[DFT (r2SCAN)] Np12Ir7 [R-3]: enthalpy of formation = -0.42 eV/atom
[rev-vdW-DF2] TlAuO [Cmmm]: calculated offset of the lowest direct gap above the band gap Eg in a free-standing single layer = 0.22 eV, monolayer ionization potential = 4.62 eV, vacuum level offset ΔE_vac between the two sides of an isolated layer = 0.00 eV, calculated bandgap difference ΔEg (isolated layer minus bulk crystal) = 1.03 eV, isolated-layer net areal moment density m/A = 0 μB per nm²